1. Au3CuIn, (100) film, about 8 Å thick (on the ordered crystal's own axes), with Ag for the outermost In: DFT-HSE06 electron work function 4.69 eV
2. TbPd2Sn, (110) film, about 10 Å thick: DFT-PBEsol electron work function 3.27 eV